DFT results

[r2SCAN meta-GGA] Ca2PtAu [Fm-3m]: ΔH_f = -0.89 eV per atom
[r2SCAN meta-GGA] FeSb [Cmcm]: ΔH_f = 0.09 eV per atom; vs expt.: FeSb (P63/mmc): formation enthalpy = -10 kJ/mol, or -0.052 eV/atom
[r2SCAN+rVV10] Bi2Pd [Fm-3m]: ΔH_f = -0.22 eV per atom
[r2SCAN meta-GGA] CaMg2Al20 [Cmcm]: ΔH_f = 0.01 eV per atom
[r2SCAN+rVV10] molybdenum dihydride (MoH2) [P63mc]: ΔH_f = 0.04 eV per atom
[r2SCAN+rVV10] As2KNaRu2 [P4mm]: ΔH_f = -0.45 eV per atom
[r2SCAN+rVV10] AuGe3Th2 [Imm2]: ΔH_f = -0.70 eV per atom
[DFT (PBE)] Ca2Ir [Fm-3m]: ΔH_f = -0.20 eV per atom
[r2SCAN meta-GGA] LuNaO2 [P63/mmc]: ΔH_f = -3.04 eV per atom
[r2SCAN meta-GGA] HfSnO4 [Cmmm]: ΔH_f = -2.81 eV per atom
[r2SCAN+rVV10] InGeAsO6 [P312]: ΔH_f = -1.76 eV per atom
[r2SCAN meta-GGA] K2O6S2Zn [R-3m]: ΔH_f = -1.70 eV per atom
[r2SCAN meta-GGA] half-Heusler LuPtSb [F-43m]: ΔH_f = -1.31 eV per atom
[r2SCAN meta-GGA] Mg2AlO2(BO3) [P2/m]: ΔH_f = -3.02 eV per atom
[r2SCAN meta-GGA] Pt2ScSn [Fm-3m]: ΔH_f = -0.93 eV per atom
[r2SCAN meta-GGA] Al3Sr [Cmcm]: ΔH_f = -0.26 eV per atom
[r2SCAN+rVV10] Au3BrI2 [Cmme]: ΔH_f = -0.05 eV per atom
[r2SCAN+rVV10] Cs2PbO2 [P21/c]: ΔH_f = -1.40 eV per atom
[r2SCAN+rVV10] Cl4PdTl2 [P4/mmm]: ΔH_f = -1.02 eV per atom
[r2SCAN meta-GGA] C4MoW3 [P-6m2]: ΔH_f = -0.17 eV per atom
[r2SCAN meta-GGA] Ir3RhSr2 [R-3m]: ΔH_f = -0.32 eV per atom
[r2SCAN meta-GGA] PdPt5Sn2 [I4mm]: ΔH_f = -0.42 eV per atom
[vdW-DF3-opt2] double perovskite cesium sodium bismuth chloride: ΔH_f = -1.81 eV per atom
[r2SCAN meta-GGA] LaRhSi [I41md]: ΔH_f = -0.99 eV per atom
[r2SCAN meta-GGA] BIn2Pt6Sn2 [R-3m]: ΔH_f = -0.42 eV per atom
[r2SCAN+rVV10] Na3InCl6 [P21/c]: ΔH_f = -1.88 eV per atom
[DFT (PBE)] Ba3La3Rh11 [P3m1]: ΔH_f = -0.38 eV per atom
[r2SCAN meta-GGA] Co2GeLi [Fm-3m]: ΔH_f = -0.07 eV per atom
[r2SCAN meta-GGA] Pd4Se [P-421c]: ΔH_f = -0.17 eV per atom
[r2SCAN meta-GGA] Pd2Pt2W [R-3m]: ΔH_f = -0.12 eV per atom
[r2SCAN meta-GGA] N2NdPaSe [P2/m]: ΔH_f = -2.04 eV per atom
[r2SCAN meta-GGA] Al6As8BeZn [P3m1]: ΔH_f = -0.43 eV per atom